First-principles data

Crystal & Space group & System & Method & Calculated band gap [eV] & experiment \\
\hline
zinc-blende InP & F-43m & -2% uniaxial strain along [111] & hybrid DFT (HSE06) & 1.2 & unstrained InP (zincblende, F-43m): band gap 1.34 eV (300 K, direct) \\